Simulation summary

crystal	system	method	remark	result
α-cristobalite SiO₂(101) terminated by 4.9 non-geminal single silanol groups per nm²	reaction O-Ti(C5H5)(NMe2)2* + O3 → O-Ti(NMe2)2(C5H5O3)* (oxidant's insertion; following O-H* + TiCp(NMe2)3 → O-Ti(C5H5)(NMe2)2* + HNMe2; the grafted Ti is bonded to one O of the surface), 1.63 nm² simulation cell	transition-state theory on r2SCAN+rVV10	not checked against measurements; a higher saddle may lie on the way; one determinant describes ozone poorly	log10 of the rate of crossing the barrier in s⁻¹ (from the gas at 1 Torr, per free site, 300 °C) 3.2; log10 of the rate of crossing the barrier in s⁻¹ (from the gas at 1 Torr, per free site, 400 °C) 2.9
Si(111) with a monolayer of H (one on each outermost Si atom)	etch step I2(g) → I (on a further Si) + I (on a further Si), with the surface's Si-Si parted, and Si-H formed (the first reaction of I2 near the Si-Si back bond of (*Si)3SiI), lateral cell size: 1.15 nm²	transition-state theory on HSE06-D3(BJ)//r2SCAN+rVV10	r2SCAN+rVV10 missed its lab check on barriers; another bond may react more easily	log10 of the rate of crossing the barrier in s⁻¹ (from the gas at 1 Torr, per free site, 25 °C) -8.6; log10 of the rate of crossing the barrier in s⁻¹ (from the gas at 1 Torr, per free site, 250 °C) -3.9; log10 of the rate of crossing the barrier in s⁻¹ (from the gas at 1 Torr, per free site, 600 °C) -1.2; log10 of the rate constant of crossing the barrier in s⁻¹ (from the adsorbed state, 25 °C) -5.5; log10 of the rate constant of crossing the barrier in s⁻¹ (from the adsorbed state, 250 °C) 2.4; log10 of the rate constant of crossing the barrier in s⁻¹ (from the adsorbed state, 600 °C) 6.6
Ge(111) with a monolayer of H (one on each outermost Ge atom)	etch step (*Ge)GeH2F + H2O(g) → *GeH + GeH2F(OH)(g) (H2O breaking the last Ge-Ge back bond), lateral cell size: 1.25 nm²	transition-state theory on HSE06-D3(BJ)//r2SCAN+rVV10 with a ωB97M-V cluster correction	r2SCAN+rVV10 missed its lab check on barriers	log10 of the rate of crossing the barrier in s⁻¹ (from the gas at 1 Torr, per free site, 25 °C) -21.3; log10 of the rate of crossing the barrier in s⁻¹ (from the gas at 1 Torr, per free site, 250 °C) -11.2; log10 of the rate of crossing the barrier in s⁻¹ (from the gas at 1 Torr, per free site, 600 °C) -5.8; log10 of the rate constant of crossing the barrier in s⁻¹ (from the adsorbed state, 25 °C) -15.5; log10 of the rate constant of crossing the barrier in s⁻¹ (from the adsorbed state, 250 °C) -3.6; log10 of the rate constant of crossing the barrier in s⁻¹ (from the adsorbed state, 600 °C) 2.6